r²SCAN+rVV10 run on clean (110) surface of Mo, reaction Cu(acac)2 → Cu(acac)* + acac* (dissociative adsorption), 1.12 nm² slab cell (remark: not checked against measurements) finished: reaction energy (from the separated reactants to the product) = -6.09 eV
rev-vdW-DF2 run on an adlayer of N(CH3)2 on Si-terminated HfSi(210) (axes b < c < a), 1.07 nm² cell (remark: the surface itself rearranges) finished: work function (6.5 per nm²) = 3.17 eV, mean Bader charge per adsorbate (6.5 per nm²) = -0.65 e
RPBE on r²SCAN geometries run on CW (space group P-6m2, No. 187), vacancy-mediated Ni diffusion, occupying the W lattice site, associated with a missing W atom (remark: the same calculation in r2SCAN missed its lab check) finished: activation energy of diffusion at a fixed vacancy concentration = 2.80 eV
optB88-vdW//r²SCAN+rVV10 run on bare tungsten(110), reaction MoO2(acac)2 → MoO2(acac)* + acac* (MoO2(acac)2 = bis(acetylacetonato)dioxomolybdenum), lateral cell area: 1.48 nm² (remark: not checked against measurements; other bonds change too) finished: reaction energy (from the separated reactants to the adsorbed products, with the surface annealed) = -5.59 eV
rev-vdW-DF2 run on SiH3Br adsorbed on Si-terminated C54-TiSi2(111) (remark: this method missed its lab check on binding energies; a pose with a barely broken bond is lower; some starts fell apart, so it may be short-lived) finished: harmonic free energy of adsorption at 10 Pa (200 °C) = 0.79 eV, harmonic free energy of adsorption at 10 Pa (300 °C) = 1.01 eV, harmonic free energy of adsorption at 10 Pa (400 °C) = 1.22 eV
rev-vdW-DF2//r²SCAN+rVV10 run on otherwise clean GaN(10-10), strained by −3.0% in its plane, reaction CH3* + H* → CH4(g) (recombinative desorption) at two bonded surface atoms (Ga-CH3 and N-H), 1.24 nm² cell (remark: not checked against measurements) finished: reaction energy (to the separated products) = 1.57 eV, reaction energy (to the adsorbed products, before desorption) = 1.37 eV, desorption energy of the gaseous product = 0.19 eV
PBE0-D3(BJ) on r²SCAN+rVV10 geometries run on amorphous-phase InGaZnO4, reaction Zn-O + H2O → Zn-OH + H-O of one molecule with one Zn-O bond, one reaction site selected for a low transition state, bond length 2.05 Å, 4 O on the attacked Zn, 2 Ga and 2 Zn on the leaving O, angles to that bond at O of 99°, 113° and 126° (remark: the same calculation in r2SCAN+rVV10 missed its lab check on reaction energies; a learned potential made the glass; other bonds change too; the search is unsure in glasses with a metal) finished: reaction energy (from the free gas and the empty glass, negative if favourable) = -0.24 eV
rev-vdW-DF2 run on SiH* ⟶ H* + Si* dissociation on the Si-terminated (111) facet of NiSi2 (remark: not checked against measurements) finished: reaction energy (each species adsorbed separately) = -0.28 eV
HSE06 ΔSCF on r²SCAN geometries run on monoclinic HfO2 (space group P2_1/c, No. 14), O–S complex (O_i–S_O), charge -2, on the O site with 3 Hf at 2.04 to 2.14 Å, atom: Hf with 6 O at 2.11 to 2.19 Å and 1 S at 2.42 Å, 2.3 Å from the defect (remark: such values missed their lab check, which had only other elements; the frozen core may make Hf's shifts 10 to 20% too large) finished: core-level Hf 4f binding-energy shift (relative to the perfect crystal) = -0.53 eV
r²SCAN+rVV10 on r²SCAN geometries run on interstitial Cu in amorphous LaAlO3, EF halfway between the valence and conduction band edges (remark: not checked against measurements; a learned potential made the glass) finished: most stable charge state = 1 e
PBE0-D3(BJ) run on gaseous NbCl5(OMe2) finished: shortest Nb-Cl distance (centre to ligand) = 2.250 Å, longest Nb-Cl distance (centre to ligand) = 2.322 Å, Nb-O distance (centre to ligand) = 2.317 Å, intrinsic atomic orbital charge on the central Nb = 1.32 e, Bader charge on the central Nb = 2.52 e
RPBE//rev-vdW-DF2 run on reaction 10 Al3Ti(s) + Ti(N(CH3)2)3Cp(g) → 3 AlN(s) + 11 TiC(s) + 27 Al(s) + 23/2 H2(g) (remark: this method missed its lab check, putting depositions too far uphill) finished: electronic reaction energy = -4.53 eV, reaction free energy with each gas at 1 bar (200 °C) = -13.14 eV, reaction free energy with each gas at 1 bar (300 °C) = -14.36 eV, reaction free energy with each gas at 1 bar (400 °C) = -15.60 eV